Task: estimate the r²SCAN+rVV10 result for orthorhombic ZrSi₂(021) grown on orthorhombic CrB₄(100).
Answer: work of separation 3.70 J/m², shortest distance across 2.13 Å and contact potential 1.13 eV

Task: estimate the r²SCAN+rVV10 result for Pm-3m NbRh3(100) on P4/mbm Hf3Si2(111).
Answer: work of separation 4.90 J/m², shortest distance across 2.25 Å and contact potential 0.258 eV

Q: What does r²SCAN+rVV10 give for cubic Li₂S(111) grown on trigonal HfS₂(0001), lattice match 2?
A: The work of separation is 0.269 J/m², the shortest distance across is 2.68 Å and the interface dipole is -0.444 eV.

Q: What does r²SCAN+rVV10 give for cubic HfO₂(110) grown on orthorhombic AlGaN₂(100) [wurtzite (11-20)], lattice match 2?
A: The work of separation is 2.16 J/m², the shortest distance across is 1.78 Å and the interface dipole is -1.62 eV.

Task: estimate the r²SCAN+rVV10 result for cubic Pd(111) grown on rhombohedral AgInO₂(01-12) (remark: this method failed a lab check: work of separation).
Answer: work of separation 1.68 J/m²

Q: What does r²SCAN+rVV10 give for hexagonal Cd(0001) grown on orthorhombic MoGe₂(100)?
A: The work of separation is 1.74 J/m², the shortest distance across is 2.80 Å and the contact potential is -0.987 eV.

Task: estimate the r²SCAN+rVV10 result for Cd(0001) on ZnO(10−10) (remark: this method failed a lab check: a work of adhesion's change between two substrates).
Answer: work of separation 0.960 J/m², work of adhesion (at most twice the metal's surface energy) 0.919 J/m² and contact angle 0 degrees

Q: What does r²SCAN+rVV10 give for P-6m2 GaSe(0001) on P63mc GaN(0001)A?
A: The work of separation is 0.199 J/m², the shortest distance across is 1.82 Å and the interface dipole is 0.0144 eV.

Task: estimate the r²SCAN+rVV10 result for Pnma NdBO3(011) on P42/mnm TiO2(101), fit 2.
Answer: work of separation 1.26 J/m², shortest distance across 1.86 Å and interface dipole -2.54 eV

Task: estimate the r²SCAN+rVV10 result for Fm-3m BaSe(100) on P21/c HfO2(11-1).
Answer: work of separation 0.639 J/m², shortest distance across 2.62 Å and interface dipole -0.796 eV

Q: What does r²SCAN+rVV10 give for hexagonal LiO(0001) grown on tetragonal AgAlSe₂(103)?
A: The work of separation is 0.581 J/m², the shortest distance across is 2.14 Å and the interface dipole is -2.63 eV.

Task: estimate the r²SCAN+rVV10 result for P63/mmc CuAlO2(10-10) on I4/m Ba2CaWO6(001).
Answer: work of separation 1.18 J/m², shortest distance across 1.95 Å and interface dipole 1.60 eV

Q: What does r²SCAN+rVV10 give for TiO₂(100) [P4₂/mnm] grown on tetragonal CuPN₂(101)?
A: The work of separation is 1.33 J/m², the shortest distance across is 1.82 Å and the interface dipole is 1.36 eV.

Task: estimate the r²SCAN+rVV10 result for cubic HgF₂(111) grown on hexagonal ZnO(0001)A.
Answer: work of separation 1.86 J/m², shortest distance across 2.10 Å and interface dipole -0.0373 eV

Task: estimate the r²SCAN+rVV10 result for orthorhombic Ta₃I₇(001) grown on tetragonal Cu₂ZnSnS₄(001), lattice match 2.
Answer: work of separation 0.252 J/m², shortest distance across 2.58 Å and interface dipole -0.538 eV

Task: estimate the r²SCAN+rVV10 result for Cmc21 Bi2GeO5(100) on F-43m ZnSe(110).
Answer: work of separation 0.974 J/m², shortest distance across 1.95 Å and interface dipole -0.587 eV

Task: estimate the r²SCAN+rVV10 result for R-3m Bi4Se3(0001) on P63mc CdSe(10-10) (remark: this method failed a lab check: work of separation).
Answer: work of separation 0.436 J/m²

Task: estimate the r²SCAN+rVV10 result for cubic PbSe(111) grown on rhombohedral Fe₂O₃(0001).
Answer: work of separation 0.880 J/m², shortest distance across 2.41 Å and interface dipole 0.672 eV

Task: estimate the r²SCAN+rVV10 result for Cmcm Nb2B3(010) on P-43m Cu3NbSe4(110) (remark: this method failed a lab check: work of separation).
Answer: work of separation 2.41 J/m²

Q: What does r²SCAN+rVV10 give for Cmce LaOS(201) on P42/mnm TiO2(100)?
A: The work of separation is 0.994 J/m², the shortest distance across is 1.73 Å and the interface dipole is -1.64 eV.

Q: What does r²SCAN+rVV10 give for monoclinic MoTe₂(001) grown on tetragonal TaO₂(110)?
A: The work of separation is 0.463 J/m², the shortest distance across is 2.75 Å and the contact potential is 1.27 eV.

Q: What does r²SCAN+rVV10 give for monoclinic Ag₂ZnSiS₄(010) grown on tetragonal Cs₂HgO₂(101)?
A: The work of separation is 0.189 J/m², the shortest distance across is 3.59 Å and the interface dipole is 0.493 eV.

Task: estimate the r²SCAN+rVV10 result for tetragonal MnPt(101) grown on orthorhombic BaGeO₃(001) (remark: this method failed a lab check: work of separation).
Answer: work of separation 1.06 J/m²

Task: estimate the r²SCAN+rVV10 result for hexagonal La(0001) grown on orthorhombic CaSO₄(001) (remark: this method failed a lab check: work of separation).
Answer: work of separation 0.654 J/m²